Task: estimate the GGA-PBEsol result for Pb2GeMgTe4 (Cmmm).
Answer: volume 29.9 Å³/atom

Task: estimate the GGA-PBEsol result for YScIn2N4 (I-4m2).
Answer: onset of strong absorption (10 per μm) 2.512 eV, reflectance at 589 nm 31.96 %, refractive index at 589 nm 3.589, extinction coefficient at 589 nm 0.200, refractive index at 193 nm 1.886 and extinction coefficient at 193 nm 1.963

Q: What does Stillinger-Weber (force field) give for Cd2Hg6S5Te3 (P3m1)?
A: The lowest optical phonon at the zone centre (negative if imaginary) is 18.04 cm⁻¹.

Q: What does r2SCAN+D3(BJ) give for WReS2Te2 (Cm) (at 6 GPa)?
A: The volume is 19.6 Å³/atom.

Task: estimate the GW (G₀W₀@PBE) result for cubic BTO (Pm-3m) (-1.6% biaxial strain in the (001) plane).
Answer: theoretical smallest direct gap 3.183 eV
As measured, unstrained BaTiO3 (Pm-3m) has a band gap of 3.41 eV (thermal gap from high-temperature equilibrium conductivity (above 600 C), conductivity minimum vs PO2).

Task: estimate the r2SCAN meta-GGA result for CeMnNiGe2 (I-4m2).
Answer: largest spin moment on one atom 3.684 μB

Q: What does GGA-PBEsol give for CsAgC2 (P4_2/mmc)?
A: The onset of strong absorption (10 per μm) is 2.892 eV, the reflectance at 589 nm is 13.21 %, the refractive index at 589 nm is 2.142, the extinction coefficient at 589 nm is 0.000, the refractive index at 193 nm is 1.710 and the extinction coefficient at 193 nm is 0.613.

Task: estimate the DD-RSH-CAM result for YLuC3N6 (R3).
Answer: theoretical band gap 6.16 eV